Σ5(210) CSL boundary in Ir decorated with S at interstice no. 1 | r²SCAN | segregation energy normalised per defect -1.68 eV | grain boundary excess energy -0.00791 J/m^2 | excess volume 0.963 angstrom | specific grain boundary resistance 0.8518 fΩ m²
Sb migration along Si²⁺–O–Si⁴⁺ at a rough Si(001)/SiO2 interface (across 27, Si–O–Si bond angle 160°) | PET-MAD (a learned potential) | formation energy referenced to the atom in crystalline Si 3.35 eV | migration barrier 0.516 eV